Task: estimate the DFT (r2SCAN) result for Mg2TiSiN4 [Pmn21] (temperature: 600 K).
Answer: median free path of the heat carriers 56 nm, median heat-carrier speed 4.8 km/s and median lifetime of heat-carrying phonons 11 ps

Task: estimate the r2SCAN+rVV10 result for Ba3MnUS6 [R-3c] (temperature: 600 K).
Answer: median free path of the heat carriers 18 nm, median heat-carrier speed 2.3 km/s and median lifetime of heat-carrying phonons 6.3 ps

Q: What does DFT (r2SCAN) give for elpasolite Rb2NaAlF6 (temperature: 300 K)?
A: The median free path of the heat carriers is 22 nm, the median heat-carrier speed is 2.5 km/s and the median lifetime of heat-carrying phonons is 8.1 ps.

Task: estimate the DFT (r2SCAN) result for Ba2Cu2HfS5 [C2/m] (temperature: 300 K).
Answer: median free path of the heat carriers 17 nm, median heat-carrier speed 2.1 km/s and median lifetime of heat-carrying phonons 8.1 ps

Q: What does DFT (r2SCAN) give for CaAlSiH [P3m1] (temperature: 300 K)?
A: The median free path of the heat carriers is 23 nm, the median heat-carrier speed is 3.2 km/s and the median lifetime of heat-carrying phonons is 6.6 ps.

Task: estimate the r2SCAN+U result for Cu3MgFe2O8 [R-3m] (temperature: 600 K).
Answer: median free path of the heat carriers 16 nm, median heat-carrier speed 3.7 km/s and median lifetime of heat-carrying phonons 3.7 ps

Task: estimate the r2SCAN+rVV10 result for YBiS3 [P21/m] (temperature: 300 K).
Answer: median free path of the heat carriers 50 nm, median heat-carrier speed 1.9 km/s and median lifetime of heat-carrying phonons 24 ps

Task: estimate the DFT (r2SCAN) result for Mg2MnN2 [C2/m] (temperature: 600 K).
Answer: median free path of the heat carriers 26 nm, median heat-carrier speed 4.4 km/s and median lifetime of heat-carrying phonons 5.4 ps